AuZrSc4 [P4/mmm] was studied in PET-OMat-S (machine-learned potential), where its ΔEf equals -0.24 eV per atom.
SrAuCuGe2 [I-4m2] was studied in DFT-r2SCAN, where its ΔEf equals -0.46 eV per atom.
CdMg2Se3 [C2/m] was studied in DFT-PBEsol, where its ΔEf equals -0.99 eV per atom.
K2SnCl4I2 [I4/mmm] was studied in MACE-MPA-0 (machine-learned potential), where its ΔEf equals -1.37 eV per atom.
Ag2Pt5Zr [I4/mmm] was studied in MACE-MPA-0 (machine-learned potential), where its ΔEf equals -0.50 eV per atom.
Within PET-OMat-S (machine-learned potential), Be2Zn5S5Se2 [R3m] is found to have a ΔEf of -0.79 eV per atom.
Al2Rh [Fm-3m] was studied in DFT-r2SCAN, where its ΔEf equals -0.73 eV per atom.
TaPb2ScO6 [P21/c] was studied in DFT (LDA) (remark: doubtful: it includes the strain energy of another functional's geometry), where its ΔEf equals -2.75 eV per atom.
PbTlBr3 [Pnma] was studied in DFT-HSE06, where its ΔEf equals -1.03 eV per atom.
Within vdW-DF2, CoRu2Ni3Si6 [P4mm] is found to have a ΔEf of -0.14 eV per atom.
dipalladium silicide [P63/mmc] was studied in DFT (LDA) (remark: doubtful: it includes the strain energy of another functional's geometry), where its ΔEf equals -0.56 eV per atom. As measured, Pd2Si (P-62m) has a formation enthalpy of -240 kJ/mol (298 K).
Within DFT (LDA), BiMgKI6 [P312] (remark: doubtful: it includes the strain energy of another functional's geometry) is found to have a ΔEf of -1.21 eV per atom.
RuHfGe [P-62m] was studied in PET-OMat-S (machine-learned potential), where its ΔEf equals -0.73 eV per atom.
Zr3Pt3Al2Ga [Amm2] was studied in WC (remark: doubtful: it includes the strain energy of another functional's geometry), where its ΔEf equals -1.04 eV per atom.
Pt3VSe5Te3 [P3m1] was studied in optB88-vdW (remark: doubtful: it includes the strain energy of another functional's geometry), where its ΔEf equals -0.38 eV per atom.
Within SevenNet-0 (machine-learned potential), Li2YbLuF8 [I-4] is found to have a ΔEf of -3.40 eV per atom.
ordered Mg0.25Hg0.75Te [P-43m] was studied in DFT-HSE06, where its ΔEf equals -0.46 eV per atom.
Within MS-PBEl, C16H28CuN2O2 [C2/c] (remark: doubtful: it includes the strain energy of another functional's geometry) is found to have a ΔEf of -0.18 eV per atom.
Ta6W5Nb [Immm] was studied in DFT-PBEsol, where its ΔEf equals -0.08 eV per atom.
Ca5Cd [C2/m] was studied in DFT-r2SCAN, where its ΔEf equals -0.10 eV per atom.
ordered AgAlSe0.5S1.5 [C2/m] was studied in DFT-r2SCAN (remark: doubtful: it includes the strain energy of another functional's geometry), where its ΔEf equals -0.75 eV per atom.
Sc4C3P [R-3m] was studied in PET-OMat-S (machine-learned potential), where its ΔEf equals -0.52 eV per atom.
Tl2ScYSe4 [P-1] (P-1-ordered) was studied in PET-MAD-S 1.6 (machine-learned potential), where its ΔEf equals -1.56 eV per atom.
GaYCl6 [Fm-3m] was studied in SevenNet-0 (machine-learned potential), where its ΔEf equals -1.65 eV per atom.